[PBEsol ΔSCF on HSE06 geometries] amorphous HfO2 on amorphous InGaZnO4, In atom (bonded to 4 O at 2.01 to 2.18 Å; 2.4 Å from the defect's centre; 1.5 Å into the amorphous InGaZnO4 from the interface) at an O vacancy (charge 0; 2.4 Å into the amorphous InGaZnO4 from the interface) in a stack (remark: atoms' shifts narrowly missed their lab check; one small model of the interface; includes a wider rearrangement of the stack; atoms move off their sites): In 3d binding energy shift with respect to the same atom without the defect = 0.07 eV, In 3d ΔBE, initial-state part (with defect minus without, same atom) = 0.19 eV, final-state contribution to the In 3d core-level shift relative to the same atom without the defect = -0.12 eV
[GGA-PBEsol] Li-V co-doped h-BN-like AlN (12.5% Li, 12.5% V of cation sites), constrained to be planar, fully relaxed, single Al₃₆Li₆V₆N₄₈ SQS (remark: the same calculation in HSE06 missed its lab check; a structure wasn't relaxed in its final electronic state; a structure has almost no gap, so the k-mesh may be too coarse): calculated band-gap energy (counting any defect levels) = 0.03 eV
[r2SCAN+rVV10] α-cristobalite SiO2(101) with 4.9 single silanols per nm², band of the bend of CH bonded to two C and Hf (mixed with the C-C stretch of CH bonded to two C and Hf; the highest in wavenumber of 5 such; 2 modes per cell) at the reacting site before the step O-Hf(C5H5)(NMe2)2* → O-HfH(C5H5)(NMe2)* + MeN=CH2 (earlier: HfCp(NMe2)3 binds at O-H and loses NMe2 as HNMe2), 1.6 nm² cell: weight of the assigned motion in the band = 55 %
[ωB97M-V//ωB97X-D3(BJ)] vapor-phase protonolysis MeCpRh(chd) + CH₃SH → Rh(CH₃S)(chd) + MeCpH, MeCpH: 1-methylcyclopentadiene, chd: 1,3-cyclohexadiene (remark: this method missed its lab check on activation energies; the saddle lies below the separated products; part of the path wasn't followed, so the barrier may be higher): H(TS) − H(separated reactants) at 298 K on the singlet (S = 0) surface = 92.1 kJ mol⁻¹
[r2SCAN on r2SCAN+rVV10 geometries] AlN(0001) with 0.75 F per top-layer Al atom, intact adsorbed AlCl3, 1.00 nm⁻² coverage (remark: the slab has an unscreened polarization field; partly dissociated, with a bond stretched by over 18%; at best metastable, as a reacted form is lower; a bond of the surface opens): adsorbate-induced vacuum level shift relative to the adsorbate-free surface = 0.86 eV
[a mean-field microkinetic model on r2SCAN+rVV10//rev-vdW-DF2 (worse than guessing on published processes)] thermal (plasma-free) ALD of Ru on Ru(10-11), Ru(Me-amd)2(CO)₂ + O₂ chemistry, doses: 10 Pa for 2 s then 100 Pa for 10 s, with 5 s purges, Me-amd: N,N'-dimethylacetamidinate (remark: this model missed its lab check; the precursor already loosens a ligand as it lands; the model has no sink for the precursor's carbon, so any that stays limits growth; saturation is unsure, as dense layers rebuild the surface; self-limited growth): net number of Ru atoms deposited per unit area per cycle at 300 °C = 4.1 atoms/nm², net number of Ru atoms deposited per unit area per cycle at 400 °C = 5.8 atoms/nm²
[harmonic transition-state theory on rev-vdW-DF2] Al(C₂H₅)₃* → Al(C₂H₅)₂* + C₂H₅* on Al₃Ta(110) with Al termination and a CH₃ precoverage of 7.2 per nm², surface cell area 1.4 nm² (remark: this method missed its lab check on clean surfaces' barriers; the layer has a lower arrangement that the search missed; only an estimate, as no saddle converged; may be too fast, as any rise to the separated fragments isn't counted): log10 of the probability of reaction per impinging gas molecule at 300 °C, provided the layer does not block it = -17.2
[LAK on r2SCAN geometries] amorphous InGaZnO4, H atom (neighbours Ga at 1.67 Å (which has 4 O), Zn at 1.72 Å (3 O); nearest O at 2.51 and 2.58 Å) at interstitial H (charge -1; as H on metal; nearest metals Ga at 1.7 Å, Zn at 1.7 Å, Zn at 2.7 Å, Ga at 3.3 Å and Ga at 3.3 Å) (remark: such values missed their lab check, which had only other elements; a learned potential made the glass; usually not the lowest form at this charge; includes a lasting rearrangement of the glass): C_Q (e²qQ/h) of ²H = 0.085 MHz, EFG tensor asymmetry = 0.16
[r2SCAN meta-GGA] gallium zinc oxide (amorphous, 1 Ga per 2 Zn), Zn atom (bonded to 3 O and 1 H; to 4 O without the defect; 1.68 Å from the defect) at interstitial H (charge -1; as H on metal; nearest metals Zn at 1.6 Å, Zn at 1.7 Å, Ga at 2.5 Å, Zn at 2.9 Å and Zn at 2.9 Å) (remark: such values missed their lab check; a learned potential made the glass; usually not the lowest form at this charge; includes a lasting rearrangement of the glass): ⁶⁷Zn quadrupolar coupling constant C_Q = 19.2 MHz, EFG tensor asymmetry = 0.64
[HSE06 hybrid DFT] an O vacancy with added 2 F near the interface of amorphous ZrO2 on amorphous Al2O3, 0.1 Å into the amorphous Al2O3 from interface 1 (remark: one site in one model; a metastable level; the glass itself may hold the carrier; includes a wider rearrangement of the stack; its depth differs with its charge; this method missed its lab check): E(+1/0) − EV, with EV of amorphous ZrO₂ = 0.80 eV
[r2SCAN meta-GGA] GaAs (gallium(III) arsenide), W_Ga center, electrically neutral, paramagnetic with 1 unpaired e⁻: W off-centering distance d_off = 0.00 Å
[HSE06 on r2SCAN+rVV10 geometries] polar orthorhombic (Pca21) ZrO2 with Ga on 6.25% of the cation sites and compensating vacancies on 1.56% of the O sites, (001) film at +3% biaxial strain, one quasi-random Zr30Ga2O63 cell, lowest unconstrained path found for polarization reversal in 32 formula units (remark: the polar phase is strongly distorted): calculated band-gap energy (at the transition state) = 5.08 eV
[GGA-PBEsol] bcc W Σ5 (210)[001] symmetrical tilt grain boundary with Sn impurity, solute coverage of one atom per 0.90 nm² (remark: the same calculation in r2SCAN missed its lab check): E_seg at the most favorable segregation site, relative to a substitutional site in bulk W (negative if bound) = -1.21 eV
[HSE06 hybrid DFT] N dangling bond (backed by two Si) with Se in place of the N near the interface of SiO2 on Si3N4, z = 4.4 Å into amorphous Si₃N₄, with z = 0 at interface 1 (remark: one site in one model; not checked against measurements): passivation reaction energy (negative if exothermic) exchanging atoms with trigonal Se and N2 molecules (Fermi level at mid-gap of amorphous Si3N4) = -0.03 eV
[rev-vdW-DF2] Ni(Me-amd)2 adsorbed on Al/Ni-terminated NiAl(110) precovered with 4.9 CN per nm², 1.64 nm² cell, Me-amd: N,N'-dimethylacetamidinate (remark: this method missed its lab check on clean surfaces): E_ads − E_ads(clean surface), positive if weaker = -0.10 eV
[TASK on r2SCAN+rVV10 geometries] 2H-phase WSe₂ (P63/mmc) with 6.25% substitution of O for Se (dopant density 2.0×10²¹ cm⁻³), layered crystal in bulk form, neutral dopant superlattice, r2SCAN+rVV10 cell parameters of the undoped host, SOC excluded (remark: not checked against measurements): doped-to-undoped conduction band velocity ratio at the filling level for one electron per dopant, corrected for supercell band folding = 0.83, unfolded conduction-band spectral weight at the Fermi level expected for one electron per dopant = 70 %, O contribution to the conduction band at the energy reached by filling it with one electron per dopant = 2.2 %, host CB weight on the substitution site before doping (at EF for one electron per dopant) = 2.3 %